Simulation summary

| formula | space group | system | method | remark | result |
|---|---|---|---|---|---|
| zirconium disilicide (ZrSi2) | Cmcm | Si excess of 0.2 at.% | PBEsol + transition-state theory with r2SCAN vibrations | the same calculation in r2SCAN missed its lab check on diffusion in compounds; a lower path may exist | Arrhenius activation energy at 300 °C of the net-transport (not tracer) diffusivity of whole formula units (along c) 4.30 eV; log10 of the net-transport (not tracer) diffusivity of whole formula units in cm²/s at 100 °C (along c) -58.4; log10 of the net-transport (not tracer) diffusivity of whole formula units in cm²/s at 300 °C (along c) -38.1; log10 of the net-transport (not tracer) diffusivity of whole formula units in cm²/s at 400 °C (along c) -32.5 |
| low-density amorphous InGaZnO4 (4.75 g/cm³) | - | In atom (neighbours O at 2.03, 2.08, 2.10 and 2.44 Å; H at 1.78 Å; nearest metal Zn at 2.90 Å; 1.78 Å from the defect) at an O vacancy holding one H (charge +1; as H on metal; the missing O was bonded to 1 In, 1 Ga and 1 Zn; nearest metals Zn at 1.8 Å, Ga at 2.2 Å, In at 2.2 Å, Ga at 3.2 Å and Zn at 3.7 Å) | r²SCAN | such values missed their lab check, which had only other elements; a learned potential made the glass | quadrupole coupling C_Q of ¹¹⁵In -233 MHz; field-gradient asymmetry η 0.52 |
| aqueous SiH(OH)2-GeH3 + HF2⁻ reaction (Si–Ge cleavage, SiGe cluster model) | - | 1 M etchant, 3 more waters treated explicitly, associative channel | DLPNO-CCSD(T)/CBS//B3LYP-D4 plus ωB97M-V/SMD solvation | this method missed its lab check; ωB97M-V's barriers for Ge and SiGe are far above those from measured etch rates | Gibbs energy barrier at 25 °C (largest rise from the reactants or any minimum reached first) 53.5 kJ/mol; log10 of the Eyring rate per bond in s⁻¹ (25 °C, 1 mol/L of etchant) 3.4 |
| gas-phase dissociative electron attachment e⁻ + MeCH=NH → CH3CNH⁻ + H | - | parent molecule: ethanimine | CCSD(T)//ωB97X-D3(BJ) | not checked against measurements | thermochemical threshold energy at 0 K 3.56 eV |
| a 4-layer stack of MoSe2 in AbA BcB CaC AbA stacking | - | sites lettered from the bottom, anions in capitals, doped by two symmetric gates, carriers at 300 K, atoms held fixed | rev-vdW-DF2 | not checked against measurements | share of the carriers on layer 3 from the bottom with 1×10¹³ holes per cm² 0.47; share of the carriers on layer 4 from the bottom with 1×10¹³ holes per cm² 0.22; share of the carriers on layer 1 from the bottom with 0.3×10¹³ holes per cm² 0.03; share of the carriers on layer 2 from the bottom with 0.3×10¹³ holes per cm² 0.24; share of the carriers on layer 3 from the bottom with 0.3×10¹³ holes per cm² 0.51; share of the carriers on layer 4 from the bottom with 0.3×10¹³ holes per cm² 0.22 |
| elemental silicon (Si) | Fd-3m | Co substituting for Si at the interstitial-type Frank partial, Burgers vector 1/3⟨111⟩, line along ⟨110⟩, fault plane (111), core structure: 5/7 ring, with every atom fourfold, one defect per 15.4 Å of line | r²SCAN | not checked against measurements | transition level above the bulk valence band (+1/0, at the core) 0.27 eV; transition level above the bulk valence band (0/-1, at the core) 0.37 eV; transition level above the bulk valence band (+1/0, in the bulk) 0.19 eV; transition level above the bulk valence band (0/-1, in the bulk) 0.49 eV |
| alpha-Al2O3 | R-3c | Os on Al's site, net spin 1 μB at charge 0 and 0 μB at charge -1 | HSE06 | such energies were too low in their lab check | vertical emission energy if radiative (electron capture at charge 0) 2.08 eV; vertical photoionization energy (electron release from charge -1) 4.32 eV; vertical emission energy if radiative (hole capture at charge -1) 3.80 eV; vertical photoionization energy (hole release from charge 0) 6.03 eV |
| dehydrated a-SiO2 surface carrying free OH groups (1.4 per nm²) alongside strained, exposed Si atoms | - | surface Si atom (bonded to 4 O, and to Cl of the adsorbate; 1.5 Å below the adsorbate-free surface's top heavy atom) beside intact adsorbed AlMe2Cl, surface coverage 0.69 nm⁻² | PBEsol ΔSCF on r2SCAN+rVV10 geometries | its lab check passed, but had no case like this; one small patch, and a learned potential made the glass; the surface is metastable, as it has a lower form; at best metastable, as a reacted form is lower | core-level Si 2p3/2 binding energy (from the vacuum level of the adsorbate-free surface, calibrated to one measured line) 109.54 eV; core-level Si 2p3/2 binding-energy shift (relative to the substrate's own line) 0.97 eV |